{"formula": "In2AlGaSe4", "sg": "Cm", "xc": "AK13", "mean electron mass [electron masses]": 0.40}
{"formula": "K2LaBiS4", "sg": "P2/m", "xc": "HSE06", "remark": "doubtful", "mean electron mass [electron masses]": 0.41}
{"formula": "Ga3AlP3Sb", "sg": "R3m", "xc": "r2SCAN", "remark": "doubtful: the gap is so narrow that the bands may be inverted", "mean electron mass [electron masses]": 0.14}
{"formula": "RbSnSb", "sg": "R3m", "xc": "r2SCAN", "mean electron mass [electron masses]": 0.09}
{"formula": "PbHgZn2S4", "sg": "R3m", "xc": "r2SCAN", "mean electron mass [electron masses]": 0.76}
{"formula": "RbLiH2I4", "sg": "I222", "xc": "PBEsol", "mean electron mass [electron masses]": 0.34}
{"formula": "LiIn2PS2", "sg": "I-4m2", "xc": "r2SCAN", "mean electron mass [electron masses]": 0.18}
{"formula": "Cs2KIn2I5", "sg": "C2/m", "xc": "r2SCAN", "mean electron mass [electron masses]": 0.87}
{"formula": "NaLiSe", "sg": "F-43m", "xc": "TASK", "mean electron mass [electron masses]": 0.33}
{"formula": "Cs3RbAu2P2", "sg": "Pm", "xc": "PBEsol", "mean electron mass [electron masses]": 0.38}
{"formula": "HfTiGe2C4", "sg": "P3m1", "xc": "MS0", "remark": "doubtful", "mean electron mass [electron masses]": 0.81}
{"formula": "Sr4SbBiO", "sg": "I4mm", "xc": "PBEsol", "mean electron mass [electron masses]": 0.20}
{"formula": "AlGa4P4Sb", "sg": "R3m", "xc": "r2SCAN", "remark": "doubtful: the gap is so narrow that the bands may be inverted", "mean electron mass [electron masses]": 0.19}
{"formula": "Li7O2Cl3", "sg": "I4/mmm", "xc": "vdW-DF3-opt1", "mean electron mass [electron masses]": 0.55}
{"formula": "In3ScAl2Sb6", "sg": "Pmm2", "xc": "PBEsol", "mean electron mass [electron masses]": 0.37}
{"formula": "Mg2ZnCdHf2O8", "sg": "Imm2", "xc": "PBEsol", "mean electron mass [electron masses]": 0.33}